Computed values

1. ordered W₀.₅Mo₀.₅Te₂ (Pmn2₁), sheet, 4-layer-thick film: PBE+D3(BJ) density of states at the Fermi level 0.236 states/eV per atom
2. TaCo₂ (Fd3̄m), Co-site Ni (NiCo), site fraction 1/16: GGA-PBEsol density of states N(E) averaged over approximately EF ± 0.4 eV 1.373 states/eV per atom, spin polarisation in the vicinity of the Fermi level -7.99 %, maximum local spin moment 0.255 μB
3. strontium digallide (SrGa₂) (P6/mmm), Sr-site La (LaSr), site fraction 1/8: GGA-PBE density of states N(E) averaged over approximately EF ± 0.4 eV 0.481 states/eV per atom
4. Ca₂P(101̄1) slab (R3̄m), 14.2 Å thick film: GGA-PBEsol work function φ 2.6 eV
5. ScInN2 (P4/mmm), Ti substituting for Sc, 1 in 8: GGA-PBE lattice parameter a 3.238 Å, lattice parameter c 4.641 Å, average nearest-neighbor distance at the 6-coordinate dopant site 2.219 Å, per-atom volume change ΔV/V0 -0.924 %
6. LiInAsCl (R3m): HSE06@PBE theoretical band gap 1.6 eV
7. ordered Ga₀.₂₅Al₀.₇₅As (Amm2): GW (G0W0 from PBE) theoretical band gap 1.9 eV [lab value: Ga0.25Al0.75As (alloy, F-43m): band gap 2.0 eV (300 K, indirect, Schottky barrier photoresponse)]
8. AlGaHfMoO8 (Cm): r2SCAN meta-GGA formation energy from the elements -2.7 eV atom⁻¹
9. alpha-Ga2O3 (R-3c), (0001) surface, 9.0 Å film: rSCAN conduction band minimum below the vacuum level 3.8 eV [lab value: Ga2O3 (C2/m): electron affinity 4 eV (approximate)]
10. Ag₂HgSiTe₄ (I4̄2m): DFT-LDA lattice parameter a 6.227 Å, lattice parameter c 12.29 Å, density 6.655 g cm⁻³, mean distance to the closest neighbouring atom 2.614 Å, minimum interatomic distance 2.539 Å
11. TaCoW2 (F-43m), neutral Ta vacancy, 32-atom cell: r2SCAN meta-GGA (remark: not the ground state) density of states N(E) averaged over approximately EF ± 0.4 eV 0.606 states/eV per atom, spin polarisation in the vicinity of the Fermi level 24.96 %, cell spin magnetic moment 11.26 μB, maximum local spin moment 1.602 μB
12. ordered Ba₀.₅Sr₀.₅TiO₃ (Fm3̄m): GGA-PBEsol (remark: doubtful) reciprocal of the direction-averaged inverse hole effective mass 1.125 m_0
13. ordered ZnS₀.₂₅Se₀.₇₅(112̄0) slab (R3m), 9.8 Å thick film: Stillinger-Weber (force field) surface energy 1.0 J/m2
14. ordered Sn₀.₂₅Ge₀.₇₅O₂ (P2): GGA-PBEsol mean atomic volume 10 A^3/atom
15. PbGeS3 (P21/c), sheet, 1 layer: HSE06@PBE conduction band minimum below the vacuum level 3.4 eV
16. rock-salt HfN (Fm-3m), neutral N vacancy, 32-atom cell: GGA-PBEsol density of states N(E) averaged over approximately EF ± 0.4 eV 0.322 states/eV per atom
17. CrTaSe4 (Pmn21), sheet, 1 layer: rev-vdW-DF2 net magnetic moment μ 0.4 μB per atom
18. PdAuSn₈(010) slab (C222), 5.8 Å thick film: GGA-PBEsol work function φ 4.2 eV
19. ScGaO<sub>3</sub> (Cm), substitutional Hg impurity at the Sc site (6-fold site), substituted fraction x = 1/6: r2SCAN+D3(BJ)-ATM (remark: doubtful: it includes the strain energy of another functional's geometry) ΔE_sub 9.7 eV
20. NbSi₂C₃(112̄0) slab (P3m1), 9.4 Å thick film: GGA-PBEsol density of states N(E) averaged over approximately EF ± 0.2 eV 0.263 states/eV per atom
21. TaWS₄ (P6̄m2), S-site As (AsS) (next to 3 Ta), site fraction 1/16: r2SCAN meta-GGA (remark: doubtful: it includes the strain energy of another functional's geometry) ΔE_sub 2.5 eV
22. ordered W₀.₅Mo₀.₅TeSe, sheet: PET-OMAD-S (machine-learned potential) mixing energy relative to isostructural WMoTe₄ and WMoSe₄ sheets -49.48 meV atom⁻¹
23. HfZr2N3 (Immm), (001) surface, 9.6 Å film: PET-OMat-S (machine-learned potential) surface energy 2.1 J/m2
24. half-Heusler LiInSn, In-site Pb (PbIn), site fraction 1/8: GGA-PBEsol density of states N(E) averaged over approximately EF ± 0.4 eV 0.212 states/eV per atom